GGA-PBEsol gives a (100)-oriented slab of CuCaP2 (≈10-Å-thick layer with the outermost Ca substituted by Y, indices in the ordered crystal's lattice basis) an avg. NN distance rNN of 2.454 Å, a vertical distance between the top and bottom atoms of 8.577 Å and a shortest interatomic distance between a substituted site and the remainder of the film of 2.691 Å.
r²SCAN gives the (100) surface of CuIn2AsTe2 [I-4m2] (6.5 Å film) an avg. NN distance rNN of 2.603 Å, a slab thickness between the outermost nuclei of 4.869 Å and a minimum interatomic distance of 2.540 Å.
r²SCAN gives a (010) slab of monoclinic Y6AsSb5 [C2/m] (d_slab = 6.4 Å) an avg. NN distance rNN of 2.971 Å, a slab thickness between the outermost nuclei of 4.652 Å and a minimum interatomic distance of 2.847 Å.
HSE06 gives the (010) surface of SrLaCuTe3 [P21/m] (4.4 Å film) an avg. NN distance rNN of 2.848 Å, a slab thickness between the outermost nuclei of 3.745 Å and a minimum interatomic distance of 2.567 Å.
r²SCAN gives the (100) surface of Y4Ga2O [I4/mmm] (4.5 Å film) an avg. NN distance rNN of 2.616 Å and a minimum interatomic distance of 2.272 Å.
r²SCAN predicts that a (100) slab of tetragonal VTa4Ge3 [I4/mcm] (d_slab = 10.0 Å) has an avg. NN distance rNN of 2.593 Å, a slab thickness between the outermost nuclei of 9.140 Å and a minimum interatomic distance of 2.503 Å.
GGA-PBEsol gives a (10-10) film of Nb6CN2 (about 9 Å thick (on the ordered crystal's own axes), with Ti for the outermost Nb) an avg. NN distance rNN of 2.071 Å, a vertical distance between the top and bottom atoms of 7.548 Å and a shortest interatomic distance between a substituted site and the remainder of the film of 1.942 Å.
HSE06+D3 gives a freestanding sheet of monoclinic Sn3HfS5Se3 [Pm] (number of layers: 1) an avg. NN distance rNN of 2.572 Å, a vertical distance between the top and bottom atoms of 3.243 Å, a lattice parameter a of 3.698 Å and a b lattice parameter of 12.85 Å.
r²SCAN gives the (110) surface of Ti8Ta [I4/mmm] (12.2 Å film) an avg. NN distance rNN of 2.823 Å, a slab thickness between the outermost nuclei of 10.07 Å and a minimum interatomic distance of 2.776 Å.
r²SCAN predicts that the (110) surface of Mg4In3Ga [P4/mmm] (9.1 Å film) has an avg. NN distance rNN of 3.049 Å, a slab thickness between the outermost nuclei of 7.092 Å and a minimum interatomic distance of 2.880 Å.
r²SCAN gives a (110) slab of tetragonal WNb [P4/nmm] (d_slab = 11.2 Å) an avg. NN distance rNN of 2.705 Å, a slab thickness between the outermost nuclei of 9.644 Å and a minimum interatomic distance of 2.612 Å.
r²SCAN predicts that a (10-10) slab of hexagonal InPdSr [P-62m] (d_slab = 13.0 Å) has an avg. NN distance rNN of 2.924 Å, a slab thickness between the outermost nuclei of 11.97 Å and a minimum interatomic distance of 2.750 Å.
r²SCAN gives the (101) surface of Sc2NiAl4Ge2 [I4/mmm] (7.8 Å film) an avg. NN distance rNN of 2.534 Å, a slab thickness between the outermost nuclei of 7.111 Å and a minimum interatomic distance of 2.376 Å.
r²SCAN predicts that a (11-20) slab of trigonal Ta2Hf2CN3 [P-3m1] (d_slab = 6.1 Å) has an avg. NN distance rNN of 2.099 Å, a slab thickness between the outermost nuclei of 4.545 Å and a minimum interatomic distance of 2.006 Å.
GGA-PBEsol gives a (110) slab of tetragonal Fe3Ti2Zr [P4/mmm] (d_slab = 4.2 Å) an avg. NN distance rNN of 2.367 Å, a slab thickness between the outermost nuclei of 2.500 Å and a minimum interatomic distance of 2.319 Å.
r²SCAN+D3(BJ) predicts that a freestanding sheet of tetragonal zirconium monotelluride (ZrTe) [P4/nmm] (layer count 2) has an avg. NN distance rNN of 2.943 Å, a vertical distance between the top and bottom atoms of 11.34 Å and an average spacing between adjacent layers of 7.066 Å.